We ran GGA-PBEsol on a (101̄1)-oriented Mg₂BaP₂O₈ surface (P3̄) (d_slab = 8.0 Å) and found that its E_vac − E_CBM is 1.9 eV.
When HgCd₆MgTe₈ (P1) is calculated with r²SCAN, the calculated maximum gap around the Fermi energy is 1.044 eV and the calculated energy gap between occupied and unoccupied states is 1.044 eV.
When a neutral missing phosphorus atom in Na₂CsP (Pmmn) (32-atom supercell, referenced to the pure elements) is calculated with r²SCAN, the ΔEf is 3.0 eV.
We ran r²SCAN on a (001)-oriented SnInI₃ surface (C2/m) (d_slab = 11.6 Å) and found that its E_vac − E_CBM is 3.6 eV.
We ran r²SCAN on NbMo3Al4 (I4mm) and found that its calculated bandgap energy is 0.0 eV.
We ran DFT-LDA on CuMgP (P6₃/mmc) and found that its heat of formation is -0.4 eV per atom.
We ran PBEsol+SOC on the (10-10) surface of Be2Re (P63/mmc) (3.8 Å film) (remark: doubtful: it includes the strain energy of another functional's geometry) and found that its specific surface energy is 3.9 J/m2.
When a lead dopant on a germanium site in Cu₂GeTe₃ (copper germanium telluride) (Cc) (1 out of 6) is calculated with HSE, the density of states within about 0.4 eV of the Fermi energy is 0.076 states/eV per atom.